- Ga2Zr3N2 (P-6m2, no. 187): r²SCAN cell volume per atom 15.7 A^3/atom
- GaBe2HgCuTe5 (C2, no. 5): r2SCAN+rVV10 cell volume per atom 26.4 A^3/atom
- Pd6InSnB (F-43m): r²SCAN cell volume per atom 15.2 A^3/atom
- FeMg2Li3O6 (C2/m, no. 12): r2SCAN+U cell volume per atom 8.8 A^3/atom
- RhPt4 (I4/m): r²SCAN cell volume per atom 15.1 A^3/atom
- Al18Mg5Na2O32F2 (C2/m, no. 12): r²SCAN cell volume per atom 9.6 A^3/atom
- Hf12PbGe4C6Bi (P-6, no. 174): r²SCAN cell volume per atom 16.5 A^3/atom
- NbO2Cl (P4/n, no. 85): r²SCAN cell volume per atom 20.5 A^3/atom
- Pt8Ge5As3S8 (P1, no. 1): r²SCAN cell volume per atom 17.4 A^3/atom
- Sn2MgF9 (P-1, no. 2): r²SCAN cell volume per atom 14.6 A^3/atom
- BiLa2S (R-3m, no. 166): r2SCAN+rVV10 cell volume per atom 30.5 A^3/atom
- Y2O2CN2 (P-3m1, no. 164): r²SCAN cell volume per atom 13.9 A^3/atom
- Y2OsO6 (P42/mnm): r²SCAN cell volume per atom 13.5 A^3/atom
- Ag9Ru10Zr5Sc10Si (I4, no. 79): r²SCAN cell volume per atom 17.5 A^3/atom
- BaN6 (Fddd, no. 70): HSE06 cell volume per atom 17.6 A^3/atom
- Pt2TiO6 (P42/mnm): r²SCAN cell volume per atom 10.8 A^3/atom